Calculated properties

Formula, Theory, Remark, "Surface reaction energy ΔE, each adsorbate in its own cell [eV]"
the reaction BH2* → BH* + H* on Rh(111), r²SCAN+rVV10//rev-vdW-DF2, not checked against measurements; the slab's lower magnetic state isn't used, -0.20